1. Ba<sub>2</sub>UZnO<sub>6</sub> (Fm-3m, no. 225): HISS calculated width of the largest electronic gap close to E<sub>F</sub> 4.529 eV, calculated highest occupied to lowest unoccupied eigenvalue gap 4.529 eV
2. CaSO<sub>4</sub> (I4<sub>1</sub>/a, no. 88), Ag at the Ca position, 1 out of 8: HSE06 hybrid DFT calculated width of the largest electronic gap close to E<sub>F</sub> 5.627 eV, calculated highest occupied to lowest unoccupied eigenvalue gap 0.465 eV, net spin magnetisation per cell 1 μB, largest on-site spin moment 0.483 μB
3. NaBa<sub>3</sub>BiO<sub>6</sub> (R-3c, no. 167): HSE06 hybrid DFT calculated width of the largest electronic gap close to E<sub>F</sub> 3.513 eV, calculated highest occupied to lowest unoccupied eigenvalue gap 3.513 eV
4. BaMnS<sub>2</sub>O<sub>8</sub> (R-3, no. 148), neutral O monovacancy (3-fold site), simulation box of 36 atoms: HISS calculated width of the largest electronic gap close to E<sub>F</sub> 6.867 eV, calculated highest occupied to lowest unoccupied eigenvalue gap 6.867 eV, net spin magnetisation per cell 15 μB, largest on-site spin moment 4.474 μB
5. Pb<sub>3</sub>O<sub>4</sub> (Pbam, no. 55), Cd at the Pb position (site 2 of 2), 1 out of 12: DFT (PBEsol) calculated width of the largest electronic gap close to E<sub>F</sub> 1.033 eV, calculated highest occupied to lowest unoccupied eigenvalue gap 1.033 eV [experiment: undoped Pb3O4 (red lead, P42/mbc): band gap 2.14 eV]
6. In<sub>7</sub>P<sub>6</sub>As (P1, no. 1): HSE06 hybrid DFT calculated width of the largest electronic gap close to E<sub>F</sub> 1.311 eV, calculated highest occupied to lowest unoccupied eigenvalue gap 1.311 eV
7. CsGaBr<sub>4</sub> (Pnma, no. 62): DD-RSH-CAM calculated width of the largest electronic gap close to E<sub>F</sub> 6.666 eV, calculated highest occupied to lowest unoccupied eigenvalue gap 6.666 eV
8. Ag<sub>2</sub>ClBr (I-42d, no. 122), I at the Cl position, 1 out of 8: M08-SO calculated width of the largest electronic gap close to E<sub>F</sub> 4.801 eV, calculated highest occupied to lowest unoccupied eigenvalue gap 4.801 eV